Calculated properties

vdW-DF-cx predicts that K$_{2}$ThSnS$_{4}$ in P2/m, no. 10 has an electron effective mass m* of 0.93 mₑ.

PBEsol gives Ga$_{4}$BSb$_{5}$ in I$\bar{4}$, no. 82 (remark: doubtful) an electron effective mass m* of 0.03 mₑ.

PBEsol gives Fr$_{2}$PIBr$_{4}$ in I4mm, no. 107 an electron effective mass m* of 0.80 mₑ.

HISS+SOC predicts that In$_{5}$GaAsPSb$_{4}$ in Cm, no. 8 (remark: doubtful: the gap is so narrow that the bands may be inverted) has an electron effective mass m* of 0.04 mₑ.